Formula  Symmetry  System  Theory  Density of states within about 0.2 eV of the Fermi level [states/eV per atom]
orthorhombic PtAg2Cu3  #47  (1 1 0) slab, 6.6 Å film  DFT-HSE06  0.244